DFT results

CuSiAsS (R3m, rhombohedral) | MACE-MPA-0+D3(BJ) (machine-learned potential) (remark: without LO-TO splitting) | highest zone-center phonon frequency 468 cm-1
Sr2ZnAg4Ga3 (P-4m2, tetragonal) | PET-OMAD-S (machine-learned potential) (remark: without LO-TO splitting) | highest zone-center phonon frequency 184 cm-1
tetragonal strontium hafnate (I4/mcm, tetragonal) | DFT-PBEsol (remark: doubtful; without LO-TO splitting) | highest zone-center phonon frequency 827 cm-1
Li2MnGeSe4 (I-42m, tetragonal) | DFT-PBEsol (remark: without LO-TO splitting) | highest zone-center phonon frequency 359 cm-1